Formula; Space group; Functional; Result
Mn₂SO₅H₂; Pnma; r²SCAN+U; calculated direct gap Eg^dir 4.05 eV
B₅PSe₂S₂; P3m1; DFT-HSE06; calculated band gap 2.26 eV